First-principles data

intermetallic CaYSn$_2$ (space group P4/mmm, no. 123), lanthanum incorporated on the yttrium sublattice (LaY), doped with 10% lanthanum | r2SCAN+SOC | near-Fermi-level density of states (DOS, window half-width ≈ 0.4 eV) 0.574 states/eV per atom
intermetallic SrPt$_2$In$_2$ (space group P2$_1$/m, no. 11), lanthanum incorporated on the strontium sublattice (LaSr), doped with 25% lanthanum | r²SCAN | near-Fermi-level density of states (DOS, window half-width ≈ 0.4 eV) 0.464 states/eV per atom
HfCoIn5 (space group P4/mmm), Al substituting for In (12-fold site), 1 in 20 | PBEsol | near-Fermi-level density of states (DOS, window half-width ≈ 0.4 eV) 0.477 states/eV per atom
scandium iridium rhodium boride (Sc$_2$Ir$_3$Rh$_3$B$_4$) (space group P2/m, no. 10) | BEEF-vdW | near-Fermi-level density of states (DOS, window half-width ≈ 0.4 eV) 0.438 states/eV per atom
europium magnesium antimonide (EuMg$_2$Sb$_2$) (space group P$\bar{3}$m1, no. 164), arsenic incorporated on the antimony sublattice (AsSb), doped with 8.33% arsenic | HISS | near-Fermi-level density of states (DOS, window half-width ≈ 0.4 eV) 0.001 states/eV per atom | total spin magnetic moment of the cell 42 Bohr magnetons | maximum local spin moment 7.002 Bohr magnetons
intermetallic La$_2$YGa$_6$ (space group R$\bar{3}$m, no. 166) | AM05 | near-Fermi-level density of states (DOS, window half-width ≈ 0.4 eV) 0.523 states/eV per atom
tantalum chromium sulfide (TaCr$_3$S$_8$) (space group R$\bar{3}$m, no. 166) | PBEsol | near-Fermi-level density of states (DOS, window half-width ≈ 0.4 eV) 0.525 states/eV per atom | spin polarization near the Fermi level 64.81 % | maximum local spin moment 2.273 Bohr magnetons
MoWS3 (space group Pm) | GFN1-xTB (tight binding) | near-Fermi-level density of states (DOS, window half-width ≈ 0.4 eV) 0.355 states/eV per atom | excess enthalpy over a mechanical mixture of P21/m Mo$_2$S$_3$ and P21/m W$_2$S$_3$ -30.23 meV/atom
Hf$_5$S$_3$Se$_5$Te$_2$ (space group P3m1, no. 156) | r2SCAN+D3(BJ) | near-Fermi-level density of states (DOS, window half-width ≈ 0.4 eV) 0.201 states/eV per atom
titanium telluride (Ti$_3$Te$_2$) (space group I4/mmm, no. 139) | mBEEF | near-Fermi-level density of states (DOS, window half-width ≈ 0.4 eV) 0.786 states/eV per atom
CoGaGe (space group Pnma), Ir substituting for Co, 1 in 8 | HISS | near-Fermi-level density of states (DOS, window half-width ≈ 0.4 eV) 0.341 states/eV per atom
strontium tin germanide (Sr$_2$SnGe$_2$) (space group P4/mbm, no. 127) | SOGGA | near-Fermi-level density of states (DOS, window half-width ≈ 0.4 eV) 0.470 states/eV per atom
Ba8AuN2 (space group C2/m), Sr substituting for Ba (6-fold site), 6.25% Sr | HSE06 | near-Fermi-level density of states (DOS, window half-width ≈ 0.4 eV) 0.699 states/eV per atom
Ti4TaGe3 (space group C2/c), As substituting for Ge (next to 2 Ge and 8 Ti), 1 in 12 | SG4 | near-Fermi-level density of states (DOS, window half-width ≈ 0.4 eV) 0.853 states/eV per atom
C$_4$NO$_3$Ti$_8$ (space group R$\bar{3}$m, no. 166), neutral antisite nitrogen on the carbon sublattice (NC) (site 2 of 2), 32 atoms per supercell | r2SCAN+D3(BJ) | near-Fermi-level density of states (DOS, window half-width ≈ 0.4 eV) 0.373 states/eV per atom
titanium gallium nitride (Ti$_2$GaN) (space group P6$_3$/mmc, no. 194), indium incorporated on the titanium sublattice (InTi), doped with 25% indium | rMS-RPBEl | near-Fermi-level density of states (DOS, window half-width ≈ 0.4 eV) 0.393 states/eV per atom
zirconium titanium nickel silicide (Zr$_3$Ti$_4$NiSi$_8$) (space group Pm, no. 6), neutral zirconium-site vacancy (VZr) (site 2 of 3), 32 atoms per supercell | OFR2 | near-Fermi-level density of states (DOS, window half-width ≈ 0.4 eV) 0.507 states/eV per atom
CaPtAs (space group P-6m2), neutral Ca vacancy, 24-atom cell | PBEsol (remark: doubtful) | near-Fermi-level density of states (DOS, window half-width ≈ 0.4 eV) 0.447 states/eV per atom
intermetallic Mg$_3$Zr$_4$ (space group P6$_3$/m, no. 176), neutral zirconium-site vacancy (VZr) (next to 3 Mg and 9 Zr), 28 atoms per supercell | revTPSS | near-Fermi-level density of states (DOS, window half-width ≈ 0.4 eV) 0.953 states/eV per atom
intermetallic Ti$_3$AgCu$_4$ (space group Pmm2, no. 25), gold incorporated on the silver sublattice (AuAg), 1/4 substitution | HSE12s | near-Fermi-level density of states (DOS, window half-width ≈ 0.4 eV) 0.587 states/eV per atom
intermetallic Pd$_{13}$Ni$_2$ (space group P$\bar{1}$, no. 2), neutral antisite palladium on the nickel sublattice (PdNi), 30 atoms per supercell | r2SCAN+rVV10 | near-Fermi-level density of states (DOS, window half-width ≈ 0.4 eV) 1.181 states/eV per atom | spin polarization near the Fermi level -37.10 % | total spin magnetic moment of the cell 13.08 Bohr magnetons | maximum local spin moment 1.263 Bohr magnetons
TiNbCo5Al (space group P4/mmm), neutral Al-on-Co antisite (next to 8 Co and 4 Nb), 32-atom cell | r²SCAN | near-Fermi-level density of states (DOS, window half-width ≈ 0.4 eV) 0.506 states/eV per atom | spin polarization near the Fermi level 8.60 % | total spin magnetic moment of the cell 3.223 Bohr magnetons | maximum local spin moment 1.452 Bohr magnetons
AlB2-type B$_2$Sc | PBEsol | near-Fermi-level density of states (DOS, window half-width ≈ 0.4 eV) 0.295 states/eV per atom
intermetallic BaSrPd$_2$Ga$_2$ (space group P$\bar{3}$m1, no. 164), neutral gallium-site vacancy (VGa), 24 atoms per supercell | HSE06 | near-Fermi-level density of states (DOS, window half-width ≈ 0.4 eV) 0.544 states/eV per atom